Compound, Functional, Energy per unit interface area [J/m2]
V3Si on InGaAs2(110), r²SCAN, 0.88
Ni2Si/diamond(111) interface, r²SCAN, 3.46
Na on CdTe(110), r²SCAN, -1.79
VSn2 on AlGaN2(10-10), r²SCAN, 1.27
Re/AlP(110) interface, r²SCAN, 1.46
VPd3/SiGe(001) interface, r²SCAN, -0.45
ScSb/β-Ga2O3(001) interface, r²SCAN, -2.11
Y2In/diamond(110) interface, r²SCAN, 3.41
"Sc5Si3/Si(001) interface, with interfacial Sb", r²SCAN, 0.82
Ni2Ga3/diamond(111) interface, r²SCAN, 3.85
Ti2N/4H-SiC(000-1) interface, r²SCAN, 1.94
ZrB12/Si(110) interface, r²SCAN, 1.38
"BaSi on Si(001), with segregated Pd", r²SCAN, 0.16
Zr3Cu4Si2/GaN(0001) interface, r²SCAN, -0.42
"Nb5Si3/Si(111) interface, with interfacial Te", r²SCAN, 1.41
Mo3Si/AlGaAs2(110) interface, r²SCAN, 1.69
Zr3Ir/GaN(000-1) interface, r²SCAN, -1.50
Ni3B/AlN(000-1) interface, r²SCAN, 2.34
NiAs2/c-BN(110) interface, r²SCAN, 3.85
HfB2/3C-SiC(001) interface, r²SCAN, 2.91
AuCu3/AlGaSb2(001) interface, r²SCAN, 0.65
Ta3Au/InGaP2(110) interface, r²SCAN, 0.60
VNi3 on O-terminated diamond(110), r²SCAN, -1.26
WB/Ga2AsP(001) interface, r²SCAN, 1.89
W2B/GaN(0001) interface, r²SCAN, 2.39
TaS2/Si(110) interface, r²SCAN, 0.84
YSb/AlN(0001) interface, r²SCAN, 1.40
TiCu/InGaAs2(001) interface, r²SCAN, -0.32
La5Si3/GaAs(001) interface, r²SCAN, -1.64
Hf2Pd/ZnO(10-10) interface, r²SCAN, -2.25
YGa on O-terminated diamond(111), r²SCAN, -5.26
HfOs/InAs(001) interface, r²SCAN, 0.72